Calculated properties

compound; space group; method; remark; alloy formation enthalpy from the P42/m parent compounds ZrP₂S₆ and ZrAs₂S₆ [meV/atom]
ZrAsPS₆; #6; BLYP; doubtful: it includes the strain energy of another functional's geometry; 0.774